Within transition-state theory on HSE06-D3(BJ)//r2SCAN+rVV10 with a CCSD(T) cluster correction, the reaction O-Sn(NMe2)3* + H2S → O-Sn(NMe2)2(SH)* + HNMe2 (co-reactant's ligand exchange; following O-H* + Sn(NMe2)4 → O-Sn(NMe2)3* + HNMe2; the grafted Sn is bonded to one O of the surface) on hydroxylated α-cristobalite SiO₂(101) (single silanols, 4.9 OH/nm²) (cell area 1.63 nm²) (remark: r2SCAN+rVV10 missed its lab check on barriers) is found to have a log10 of the barrier-crossing rate in s⁻¹ per vacant site from the gas phase at 100 °C and 1 Torr of 2.9, a log10 of the barrier-crossing rate in s⁻¹ per vacant site from the gas phase at 200 °C and 1 Torr of 2.5, a log10 of the barrier-crossing rate in s⁻¹ per vacant site from the gas phase at 300 °C and 1 Torr of 2.3 and a log10 of the barrier-crossing rate in s⁻¹ per vacant site from the gas phase at 400 °C and 1 Torr of 2.2.